| Compound | Space group | Method | Remark | Calculated band gap E_g [eV] |
|---|---|---|---|---|
| NaBiO2 | #15 | HSE06 | - | 1.97 |
| CaY6Si2S14 | #143 | HSE06 | - | 3.02 |
| Nd3Cu3Bi4 | #220 | HSE06 | 4f levels left out | 0.47 |
| Ag2BeSnTe4 | #121 | HSEsol | - | 0.30 |